Simulation summary

Crystal  Space group  System  Method  Nearest-neighbour distance dNN of B (neighbour: Zn), charge +1 [angstrom]  Nearest-neighbour distance dNN of B (neighbour: Se), charge 0 [angstrom]  Nearest-neighbour distance dNN of B (neighbour: Se), charge -1 [angstrom]
MgZn7Se8  F-43m  interstitial B, an ordered alloy  DD-RSH-CAM  1.96  1.86  1.94